Crystal & System & Method & Maximum slab-atom displacement d_max as the SiF clears the surface [Å] \\
\hline
Si(111), with one F on each top Si atom & recoil ejection of SiF from the surface, kick along the outward normal to the group SiF as a whole, which has 3 Si-Si bonds to the surface and whose Si lies 1.61 Å below the highest atom, 1.15 nm² cell at 0 K, one trajectory after a recoil of 7.628 eV & r2SCAN molecular dynamics & 0.46 \\